Calculated properties

According to r2SCAN meta-GGA, the (211) face of A15 Ta₃Sn has a work function of 4.01 eV.

At the r2SCAN meta-GGA level, the (10-12) face of HoZnIn [P6₃/mmc] shows a work function of 3.73 eV.